First-principles data

DFT-r2SCAN run on ZnSc2O4 (space group Fd-3m) finished: average partial charge on zinc by Bader partitioning = 1.35 e, average partial charge on scandium by Bader partitioning = 2.07 e, average partial charge on oxygen by Bader partitioning = -1.37 e
DFT-r2SCAN run on Tl₆SeO₁₂ (space group No. 148) finished: average partial charge on thallium by Bader partitioning = 1.67 e, average partial charge on selenium by Bader partitioning = 2.80 e, average partial charge on oxygen by Bader partitioning = -1.07 e
r²SCAN+rVV10 run on InCd₂TlBr₆ (space group No. 15) finished: average partial charge on thallium by Bader partitioning = 0.70 e, average partial charge on cadmium by Bader partitioning = 1.06 e, average partial charge on indium by Bader partitioning = 0.74 e, average partial charge on bromine by Bader partitioning = -0.59 e
r²SCAN+rVV10 run on ThY₃Rb₃Te₈ (space group No. 166) finished: average partial charge on rubidium by Bader partitioning = 0.79 e, average partial charge on yttrium by Bader partitioning = 1.88 e, average partial charge on thorium by Bader partitioning = 2.07 e, average partial charge on tellurium by Bader partitioning = -1.26 e
r²SCAN+U run on GaInFeO₄ (space group No. 74) finished: average partial charge on iron by Bader partitioning = 1.46 e, average partial charge on indium by Bader partitioning = 1.96 e, average partial charge on gallium by Bader partitioning = 1.92 e, average partial charge on oxygen by Bader partitioning = -1.33 e
r²SCAN+rVV10 run on Ba₂BS₆ (space group No. 14) finished: average partial charge on barium by Bader partitioning = 1.52 e, average partial charge on boron by Bader partitioning = 1.73 e, average partial charge on sulfur by Bader partitioning = -0.79 e
DFT-r2SCAN run on Sc5Co2In2Ga (space group P4/mbm) finished: average partial charge on scandium by Bader partitioning = 1.39 e, average partial charge on cobalt by Bader partitioning = -1.70 e, average partial charge on indium by Bader partitioning = -0.84 e, average partial charge on gallium by Bader partitioning = -1.87 e
r²SCAN+rVV10 run on CaBaS₂ (space group No. 194) finished: average partial charge on barium by Bader partitioning = 1.42 e, average partial charge on calcium by Bader partitioning = 1.53 e, average partial charge on sulfur by Bader partitioning = -1.48 e
DFT-r2SCAN run on TaRh6Ga5 (space group Cmmm) finished: average partial charge on tantalum by Bader partitioning = 1.56 e, average partial charge on rhodium by Bader partitioning = -0.74 e, average partial charge on gallium by Bader partitioning = 0.58 e
DFT-r2SCAN run on GaIrLa (space group No. 189) finished: average partial charge on lanthanum by Bader partitioning = 1.43 e, average partial charge on iridium by Bader partitioning = -1.56 e, average partial charge on gallium by Bader partitioning = 0.12 e
DFT-r2SCAN run on ZnAuRhNb (space group No. 99) finished: average partial charge on niobium by Bader partitioning = 1.13 e, average partial charge on rhodium by Bader partitioning = -0.82 e, average partial charge on gold by Bader partitioning = -0.76 e, average partial charge on zinc by Bader partitioning = 0.45 e
DFT-r2SCAN run on Zn₂Mg₉Y (space group No. 141) finished: average partial charge on yttrium by Bader partitioning = 1.36 e, average partial charge on zinc by Bader partitioning = -4.12 e